Q: What does PBEsol give for Zn6MgO7 [R3m] (under biaxial strain of +3% in the (0001) plane)?
A: The cell parameter a is 3.324 angstrom, the cell length c is 53.82 angstrom, the ρ_calc is 5.114 g/cm3, the average nearest-neighbour interatomic distance is 1.987 angstrom, the minimum distance from Mg to its nearest neighbors is 1.988 angstrom and the first-shell Mg bond distance (max.) is 1.998 angstrom.

Task: estimate the PBE+D3(BJ) result for Ta4SSe7 [P3m1].
Answer: ρ_calc 8.724 g/cm3, average nearest-neighbour interatomic distance 2.573 angstrom, cell parameter a 3.410 angstrom, cell length c 24.74 angstrom and average distance from the Ta site to its 6 nearest neighbors 2.580 angstrom

Q: What does PBEsol give for Co3Ir [P-6m2]?
A: The magnetic moment per atom is 0.00 μ_B/atom.

Task: estimate the PBEsol result for Pt2Co3 [C2/m].
Answer: ΔEf -0.05 eV/atom

Task: estimate the r2SCAN result for YGa3Te4 [I422].
Answer: ρ_calc 6.218 g/cm3, average nearest-neighbour interatomic distance 2.898 angstrom, cell parameter a 7.896 angstrom, cell length c 6.926 angstrom and average first-shell bond length around the Ga site 3.250 angstrom

Q: What does r2SCAN give for NaLaHf2O6 [I-42m] (-1% biaxial strain in the (110) plane)?
A: The atomic volume is 13.0 A^3/atom.

Task: estimate the PBE0@PBE result for Al2LuYO6 [P-3m1] (under biaxial strain of -1% in the (10-10) plane).
Answer: calculated energy gap 6.25 eV

Task: estimate the r2SCAN+D3(BJ) result for matlockite-type CaFI (remark: doubtful: it includes the strain energy of another functional's geometry).
Answer: ΔEf -3.21 eV/atom

Task: estimate the PBE+U result for CoPdK3O4 [Cmcm].
Answer: highest spin moment of any atom 1.850 μ_B

Task: estimate the MACE-MPA-0 (machine-learned potential) result for Bi3As5 [R3m] (remark: doubtful: it relaxed to a cell whose proportions differ from the given one's by over 8%).
Answer: atomic volume 28.1 A^3/atom

Task: estimate the PBE result for SiGe5Sb8 [Pm].
Answer: near-Fermi-level density of states (DOS, window half-width ≈ 0.4 eV) 0.364 states/eV per atom

Task: estimate the GFN1-xTB (tight binding) result for wurtzite cuprous iodide [P63mc].
Answer: lowest q = 0 optical phonon frequency ν_opt (minus sign if imaginary) 44.48 cm-1